## amorphous Al₂O₃ surface with an OH density of 7.2 nm⁻², reaction O-[C4H12NSi]* + MoCp2H2 → O-MoH(C5H5)2* + [C4H12NSi]H (MoCp2H2 = bis(cyclopentadienyl)dihydridomolybdenum) at a full inhibitor layer of bis(dimethylamino)dimethylsilane (bound by SiMe2(NMe2)2 + H* → SiC4H12N* + C2H7N; 1.8 per nm²), less one molecule per cell,, cell footprint 1.11 nm², gas pressure set to 10 Pa
transition-state theory on optB88-vdW//r2SCAN+rVV10 results
remark: not checked against measurements; from a constrained structure, not a true saddle; one patch of a glass that a learned potential made; the slab has a lower form; with estimated vibrations
log10(k/s⁻¹) from the adsorbed state at 250 °C: -16.8

## methylated amorphous SiO₂ with 2.8 Si-CH₃/nm² and 1.4 OH/nm² (model of SiOCH), reaction O-H* + Ge2H6 → O-GeH3* + GeH4, cell footprint 1.45 nm², gas pressure set to 10 Pa
transition-state theory on ωB97M-V//r2SCAN+rVV10 results
remark: r2SCAN+rVV10 missed its lab check on sticking probabilities; one patch of a glass that a learned potential made; the slab may have a lower form; with estimated vibrations
log10(k/s⁻¹) from the adsorbed state at 250 °C: -8.8

## bare Ru(0001) surface, reaction Hf(NMe2)4 → Hf(NMe2)3* + NMe2* (Hf(NMe2)4 = tetrakis(dimethylamido)hafnium) at a full inhibitor layer of CF3COOH (bound by CF3COOH → C2O2F3* + ½ H2; 6.3 per nm²), less one molecule per cell,, cell footprint 1.57 nm², gas pressure set to 10 Pa
transition-state theory on optB88-vdW//r2SCAN+rVV10 results
remark: not checked against measurements; the adsorbed precursor is ionized, so this holds only at about one per cell; the inhibitors move aside, over an unknown barrier; with estimated vibrations
log10(k/s⁻¹) from the adsorbed state at 250 °C: -10.3

## amorphous Si₃N₄ surface with 4.3 NH₂ nm⁻² and 4.3 NH nm⁻², reaction Mo(CO)6 → Mo(CO)5* + CO at a full inhibitor layer of acetic acid (bound by AcOH + NH2* → C2H3O2* + NH3; 4.3 per nm²), less one molecule per cell,, cell footprint 1.16 nm², gas pressure set to 10 Pa
transition-state theory on ωB97M-V//r2SCAN+rVV10 results
remark: not checked against measurements; its edge-sharing tetrahedra may be unusually reactive; one patch of a glass that a learned potential made; the slab has a lower form; with estimated vibrations
log10(k/s⁻¹) from the adsorbed state at 250 °C: 1.3